DFT results

Calculations on Ca6MgPd2 [Immm] with r2SCAN meta-GGA yield a Pd 4d PDOS per atom integrated over occupied states of 9.7 and an E_F-referenced center of mass of the occupied Pd 4d partial DOS of -2.98 eV.